First-principles data

With HSE, we obtain for PdPtAuZn (#139) (remark: doubtful: it includes the strain energy of another functional's geometry) an energy of mixing ΔE_mix (reference states: Pd2AuZn and Pt2AuZn, both in space group P4/mmm) of -4.949 meV atom⁻¹.